Computed values

lanthanum lutetium tungsten oxide LaLu₃W₆O₂₄ [P1, #1] by PBEsol → formation energy -2.66 eV per atom
intermetallic Hf₂Pt₂GaBi [I4̄2d, #122] by r2SCAN → formation energy -0.92 eV per atom
intermetallic CaMg₂Ir [Cmcm, #63] by rev-vdW-DF2 (remark: doubtful: it includes the strain energy of another functional's geometry) → formation energy -0.37 eV per atom
zirconium tantalum nitride Zr₄TaN₄ [I4/m, #87] by HSE06 (remark: doubtful: it includes the strain energy of another functional's geometry) → formation energy -1.60 eV per atom
intermetallic Mg₃Y₃Au₂Ga [P6̄2m, #189] by MACE-MPA-0 (machine-learned potential) → formation energy -0.61 eV per atom
copper hafnium sulfide Cu₂HfS₃ [P2₁/m, #11] by optB88-vdW (remark: doubtful: it includes the strain energy of another functional's geometry) → formation energy -1.01 eV per atom
Cu2SeTe [I-42d] by r2SCAN → formation energy -0.13 eV per atom
intermetallic IrAu₈ [I4/mmm, #139] by BEEF-vdW (remark: doubtful: it includes the strain energy of another functional's geometry) → formation energy 0.18 eV per atom